r²SCAN gives SrLiN (space group No. 131) a volume of 18 Å³/atom.
r²SCAN predicts that Bi<sub>2</sub>AuLa (space group No. 129) has a formation energy of -0.7 eV/atom.
r2SCAN+rVV10 predicts that Ba<sub>3</sub>K<sub>3</sub>AsP<sub>2</sub> (space group No. 44) has a static dielectric constant of 10.
r²SCAN gives LuRh2As2 (space group I4/mmm) a density of 10.27 g/cm³, an energy above competing phases of 199 meV/atom, a cohesive energy of 4.98 eV/atom and a states at Fermi level of 0.43 per eV per atom.